{"compound": "InGaN2", "space_group": "P3m1", "system": "-3% uniaxial strain along [0001]", "method": "r2SCAN", "energy relative to the unstrained structure [meV per atom]": 10.34, "uniaxial tensile stress (negative in compression) [GPa]": -7.696}
{"compound": "CsYHgF6", "space_group": "P312", "system": "+1% uniaxial strain along [0001]", "method": "PET-MAD-S 1.6 (machine-learned potential)", "energy relative to the unstrained structure [meV per atom]": 0.113, "uniaxial tensile stress (negative in compression) [GPa]": 0.160}
{"compound": "Ga2Se2Te", "space_group": "I4_1md", "system": "+1% uniaxial strain along [001], other dimensions held", "method": "AM05", "energy relative to the unstrained structure [meV per atom]": 0.228, "uniaxial tensile stress (negative in compression) [GPa]": 0.379}
{"compound": "Li2O", "space_group": "P42/mnm", "system": "+3% biaxial strain in the (001) plane", "method": "LDA", "energy relative to the unstrained structure [meV per atom]": 6.853, "average of the two in-plane principal stresses (tension taken as positive) [GPa]": 3.891}
{"compound": "montroydite (HgO)", "space_group": "Pnma", "system": "-2% biaxial strain in the (001) plane", "method": "r2SCAN+D3(BJ)", "energy relative to the unstrained structure [meV per atom]": 3.498, "average of the two in-plane principal stresses (tension taken as positive) [GPa]": -1.724}
{"compound": "K2Ca2BiAs", "space_group": "P4mm", "system": "+1.5% biaxial strain in the (001) plane, other dimensions held", "method": "LDA", "energy relative to the unstrained structure [meV per atom]": 2.260, "average of the two in-plane principal stresses (tension taken as positive) [GPa]": 0.677}
{"compound": "CdInAlSe3Te", "space_group": "P1", "system": "+3.6% uniaxial strain along [100]", "method": "PBEsol", "energy relative to the unstrained structure [meV per atom]": 3.152, "uniaxial tensile stress (negative in compression) [GPa]": 1.040}
{"compound": "SrCO3", "space_group": "R3m", "system": "+2% uniaxial strain along [1-100], other dimensions held", "method": "PBEsol", "energy relative to the unstrained structure [meV per atom]": 2.250, "uniaxial tensile stress (negative in compression) [GPa]": 2.761}
{"compound": "PNO", "space_group": "Cc", "system": "+1% biaxial strain in the (001) plane", "method": "vdW-DF3-opt2", "energy relative to the unstrained structure [meV per atom]": 0.466, "average of the two in-plane principal stresses (tension taken as positive) [GPa]": 0.714}
{"compound": "rutile SnO2", "system": "+0.8% uniaxial strain along [110]", "method": "rigid-ion Morse (force field)", "energy relative to the unstrained structure [meV per atom]": 0.921, "uniaxial tensile stress (negative in compression) [GPa]": 3.038}
{"compound": "Rb2AgRhH6", "space_group": "P-3m1", "system": "-4.5% biaxial strain in the (0001) plane, other dimensions held", "method": "PBEsol", "energy relative to the unstrained structure [meV per atom]": 10.28, "average of the two in-plane principal stresses (tension taken as positive) [GPa]": -2.542}
{"compound": "In2TeS4", "space_group": "C2/m", "system": "-2.25% biaxial strain in the (001) plane, other dimensions held", "method": "PBEsol+D3(BJ)", "remark": "doubtful: it relaxed to a cell whose proportions differ from the given one's by over 8%", "energy relative to the unstrained structure [meV per atom]": 6.836, "average of the two in-plane principal stresses (tension taken as positive) [GPa]": -2.160}
{"compound": "LuScAs2O8", "space_group": "I-4m2", "system": "+3% shear strain between [001] and [100]", "method": "PET-MAD-S 1.6 (machine-learned potential)", "energy relative to the unstrained structure [meV per atom]": 2.650, "shear stress σs [GPa]": 2.338}
{"compound": "AgCuAl2Te4", "space_group": "I-4", "system": "+2% biaxial strain in the (100) plane", "method": "r2SCAN", "energy relative to the unstrained structure [meV per atom]": 4.404, "average of the two in-plane principal stresses (tension taken as positive) [GPa]": 1.196}
{"compound": "orthorhombic CrB", "system": "+2.25% shear strain between [001] and [010]", "method": "CHGNet 0.3.0 (machine-learned potential)", "energy relative to the unstrained structure [meV per atom]": 0.853, "shear stress σs [GPa]": 1.481}
{"compound": "hexagonal diamond Si", "system": "+0.5% uniaxial strain along [0001]", "method": "PBEsol", "energy relative to the unstrained structure [meV per atom]": 0.290, "uniaxial tensile stress (negative in compression) [GPa]": 0.990}
{"compound": "Mo2Ru3Ni", "space_group": "P3m1", "system": "+1.5% shear strain between [11-20] and [1-100]", "method": "PET-OMat-S (machine-learned potential)", "energy relative to the unstrained structure [meV per atom]": 0.768, "shear stress σs [GPa]": 1.188}
{"compound": "Al3P2As", "space_group": "Imm2", "system": "+1% biaxial strain in the (100) plane", "method": "PET-MAD-S 1.6+D3(BJ) (machine-learned potential)", "energy relative to the unstrained structure [meV per atom]": 2.101, "average of the two in-plane principal stresses (tension taken as positive) [GPa]": 1.604}
{"compound": "CsLiGeF6", "space_group": "P312", "system": "+3% biaxial strain in the (0001) plane, other dimensions held", "method": "BEEF-vdW", "energy relative to the unstrained structure [meV per atom]": 4.143, "average of the two in-plane principal stresses (tension taken as positive) [GPa]": 1.578}
{"compound": "B2PSb", "space_group": "P-4m2", "system": "+3.38% shear strain between [110] and [001]", "method": "PBEsol", "energy relative to the unstrained structure [meV per atom]": 6.635, "shear stress σs [GPa]": 4.378}
{"compound": "Al2Se3", "space_group": "Cc", "system": "-1% biaxial strain in the (001) plane", "method": "PET-MAD-S 1.6 (machine-learned potential)", "energy relative to the unstrained structure [meV per atom]": 1.234, "average of the two in-plane principal stresses (tension taken as positive) [GPa]": -0.783}
{"compound": "ordered Al0.5Ga0.5Sb0.25As0.75", "space_group": "Pmm2", "system": "+1.5% biaxial strain in the (001) plane", "method": "LDA", "energy relative to the unstrained structure [meV per atom]": 3.388, "average of the two in-plane principal stresses (tension taken as positive) [GPa]": 1.529}
{"compound": "SnBi2Se2Te2", "space_group": "R3m", "system": "-0.8% biaxial strain in the (0001) plane", "method": "vdW-DF-cx", "energy relative to the unstrained structure [meV per atom]": 0.962, "average of the two in-plane principal stresses (tension taken as positive) [GPa]": -0.531}
{"compound": "Al5P4As", "space_group": "I-4m2", "system": "-1.2% uniaxial strain along [100]", "method": "PBEsol", "energy relative to the unstrained structure [meV per atom]": 1.172, "uniaxial tensile stress (negative in compression) [GPa]": -1.463}
{"compound": "Mg3Pd6Ag2Au", "space_group": "C2/m", "system": "+0.8% biaxial strain in the (001) plane", "method": "EAM (force field)", "remark": "doubtful: it relaxed to a cell whose proportions differ from the given one's by over 8%", "energy relative to the unstrained structure [meV per atom]": 1.164, "average of the two in-plane principal stresses (tension taken as positive) [GPa]": 1.370}
{"compound": "ordered Sc0.5In0.25Ga0.25N", "space_group": "P2/m", "system": "+2.4% biaxial strain in the (001) plane, other dimensions held", "method": "r2SCAN", "energy relative to the unstrained structure [meV per atom]": 19.47, "average of the two in-plane principal stresses (tension taken as positive) [GPa]": 11.27}
{"compound": "tetragonal zircon BiVO4", "system": "+0.75% biaxial strain in the (001) plane", "method": "r2SCAN", "energy relative to the unstrained structure [meV per atom]": 0.949, "average of the two in-plane principal stresses (tension taken as positive) [GPa]": 1.390}
{"compound": "K2MgGeSe4", "space_group": "I-42m", "system": "+2.4% biaxial strain in the (110) plane", "method": "SevenNet-0 (machine-learned potential)", "energy relative to the unstrained structure [meV per atom]": 3.736, "average of the two in-plane principal stresses (tension taken as positive) [GPa]": 0.865}
{"compound": "HZnOF", "space_group": "Pnma", "system": "+1.5% shear strain between [100] and [010]", "method": "LDA", "energy relative to the unstrained structure [meV per atom]": 0.218, "shear stress σs [GPa]": 0.514}
{"compound": "HfNi5", "space_group": "Cmmm", "system": "+3% biaxial strain in the (100) plane", "method": "r2SCAN", "energy relative to the unstrained structure [meV per atom]": 14.44, "average of the two in-plane principal stresses (tension taken as positive) [GPa]": 5.950}
{"compound": "ordered Ga0.5Al0.5P", "space_group": "P-4m2", "system": "+3% uniaxial strain along [100], other dimensions held", "method": "GFN1-xTB (tight binding)", "energy relative to the unstrained structure [meV per atom]": 7.433, "uniaxial tensile stress (negative in compression) [GPa]": 3.524}
{"compound": "SiTe2", "space_group": "Ibam", "system": "-1.5% biaxial strain in the (001) plane", "method": "LDA", "energy relative to the unstrained structure [meV per atom]": 2.022, "average of the two in-plane principal stresses (tension taken as positive) [GPa]": -0.615}